DFT results

GGA-PBEsol run on α-cristobalite SiO₂(101) surface with 4.9 single silanol groups per nm², band of the antisymmetric C-H stretch of CH3 bonded to C (2 modes per cell) at the reacting site after the step O-H* + SiMe3(OEt) → O-SiMe2(OEt)* + CH4, 1.6 nm² cell (remark: such values missed their lab check in r2SCAN+rVV10; the product may have lower forms) finished: intensity-weighted mean harmonic frequency = 3044 cm-1
r²SCAN run on wurtzite GaN [P6₃mc, hexagonal], N–N defect pair (Nᵢ–Nᵢ), charge +1, C1 symmetry, local vibrational mode: the 5th highest of 7, in a phonon gap (remark: its lab check passed, but had no case like this) finished: harmonic wavenumber ν̃ = 504 cm-1, harmonic frequency with ¹⁵N substituted for ¹⁴N at both N atoms of the defect = 502 cm-1, harmonic wavenumber ν̃ with one nitrogen-14 atom 1.40 Å from the defect's nitrogen replaced by nitrogen-15 = 494 cm-1
GGA-PBEsol run on adsorbate-free Ru(0001), band of the antisymmetric C-H stretch of CH3 bonded to three Ru (6 modes per cell) at the reacting site after the step AlMe2* → AlMe* + Me* (earlier: AlMe3 monomer dissociates at its bond to Me), 1.0 nm² cell (remark: such values missed their lab check in r2SCAN+rVV10; one Me had left the Al atom beforehand, which the equation doesn't show; the product may have lower forms) finished: intensity-weighted mean harmonic frequency = 2710 cm-1